At the r²SCAN+D3(BJ) level, NbS₃SeTe₂W₂ in Cm shows a density of states within about 0.4 eV of the Fermi level of 0.329 states/eV per atom and an energy of mixing from NbW2S3Te3 and NbW2S3Se3 in the Cm structure of 5.414 meV/atom.
At the HSE06 level, the (100) surface of In2Al3Sb5 in Imm2 (8.9 Å film) shows a calculated band gap of 1.38 eV.
According to PBEsol, a Cd-on-Al substitution in AlC₄Zr₆ in P2₁/m (substitution level 1/4) has a substitution energy of 0.85 eV.
At the r²SCAN level, a Rh-on-Ta substitution in α-CTa₂ in P3̄m1 (substitution level 1/18) shows a density of states within about 0.4 eV of the Fermi level of 0.309 states/eV per atom.
At the r²SCAN level, Ga₂In₂Mg in P4/mbm shows a lattice constant a of 7.232 Å and a lattice constant c of 4.220 Å.
According to HSE06, the (001) surface plane of In₆Rh₅ in Immm (13.6 Å thick film) has a density of states within about 0.2 eV of the Fermi level of 0.322 states/eV per atom.
At the SCAN+rVV10 level, a neutral vacancy on the Ir sublattice (12-fold site) in Ge₃Ir₆SiY in P6̄m2 (33-atom simulation cell, with respect to the elemental phases) (remark: doubtful: it includes the strain energy of another functional's geometry) shows a formation energy of 1.42 eV.
According to r²SCAN+SOC, a neutral C vacancy in Ti3HfCN3 in Amm2 (32-atom cell) has a density of states within about 0.4 eV of the Fermi level of 0.379 states/eV per atom.